adsorbed RuO₄ on hydroxylated bixbyite-type In₂O₃(111), 3.4 bridging OH/nm², undissociated, 0.56 molecules/nm² | r²SCAN+rVV10 | shortest bond from adsorbate O to surface In 2.37 Å | shortest bond from adsorbate Ru to surface O 2.36 Å | largest change in Ru-O bond length on adsorption 0.043 Å